Simulation summary

We ran r2SCAN on HSE06 geometries on Te_Si in diamond cubic Si (charge +1, spin 1/2, about Td symmetry, nucleus: Si with 4 Si at 2.36 Å, 5.91 Å from the atom with the most spin, mean of 12 alike) (remark: probably depends on the cell's size; sensitive to the k-mesh; rough, as it's sensitive to the k-mesh; the isotropic part lacks core polarization) and found that its ²⁹Si isotropic hf coupling (A_xx + A_yy + A_zz)/3 is -4.69 MHz and its ²⁹Si anisotropic hyperfine parameter b (with A∥ = a + 2b) is -0.20 MHz.